amorphous InGaZnO4 (cooled at 270 K/ps), O atom (bonded to 1 In, 1 Ga and 1 Zn; 2.66 Å from the defect) at interstitial H (charge +1; as a hydroxyl; nearest metals Zn at 2.3 Å, In at 2.5 Å, Zn at 2.8 Å, In at 2.9 Å and Zn at 3.1 Å); DFT-r2SCAN (remark: such values missed their lab check; a learned potential made the glass); nuclear quadrupole coupling constant C_Q of ¹⁷O: 5.43 MHz; asymmetry parameter η of the electric field gradient tensor: 0.37